| formula | case | functional | remark | result |
|---|---|---|---|---|
| amorphous InGaZnO4 quenched at 270 K/ps | O atom (bonded to 2 In, 1 Ga and 1 Zn at 1.81 to 2.45 Å), pristine structure from quench run 5 | HSE06 on r²SCAN geometries | such values missed their lab check; a learned potential made the glass | C_Q (e²qQ/h) of ¹⁷O 2.60 MHz |
| In-Ga-Zn oxide (amorphous, 1:4:1 metal atomic ratio) | O atom (bonded to 1 In and 2 Ga at 1.87 to 2.08 Å), pristine structure from quench run 2 | LAK on r²SCAN geometries | such values missed their lab check; a learned potential made the glass | C_Q (e²qQ/h) of ¹⁷O 5.29 MHz |
| In-Ga-Zn oxide (amorphous, 1:2:1 metal atomic ratio) | O atom (bonded to 1 In and 2 Ga; 3.91 Å from the defect) at an O vacancy holding two H (charge +2; as one H on metal and a hydroxyl; the missing O was bonded to 1 Ga and 3 Zn; nearest metals Zn at 1.8 Å, Zn at 1.9 Å, Zn at 2.1 Å, Ga at 2.4 Å and In at 3.4 Å) | r2SCAN | such values missed their lab check; a learned potential made the glass | C_Q (e²qQ/h) of ¹⁷O 4.47 MHz; quadrupole asymmetry parameter η 0.49 |
| In-Ga-Zn oxide (amorphous, 2:1:1 metal atomic ratio) | O atom (bonded to 2 In, 1 Ga and 1 Zn at 1.85 to 2.27 Å), pristine structure from quench run 7 | HSE06 on r²SCAN geometries | such values missed their lab check; a learned potential made the glass | C_Q (e²qQ/h) of ¹⁷O 1.18 MHz |
| In-Ga-Zn oxide (amorphous, 4:2:3 metal atomic ratio) | O atom (bonded to 3 In and 1 Zn; 3.19 Å from the defect) at interstitial H (charge -1; as H on metal; nearest metals Zn at 1.7 Å, Zn at 1.8 Å, In at 2.4 Å, In at 3.2 Å and Ga at 3.2 Å) | LAK on r²SCAN geometries | such values missed their lab check; a learned potential made the glass; usually not the lowest form at this charge; includes a lasting rearrangement of the glass | C_Q (e²qQ/h) of ¹⁷O 2.55 MHz |
| In-Ga-Zn oxide (amorphous, 1:3:2 metal atomic ratio) | O atom (bonded to 2 Ga and 1 Zn; 3.99 Å from the defect) at an O vacancy holding one H (charge +1; as H on metal; the missing O was bonded to 3 Ga; nearest metals Ga at 1.7 Å, Ga at 1.9 Å, Ga at 2.0 Å, Zn at 3.5 Å and Zn at 3.5 Å) | LAK on r²SCAN geometries | such values missed their lab check; a learned potential made the glass | C_Q (e²qQ/h) of ¹⁷O 4.97 MHz |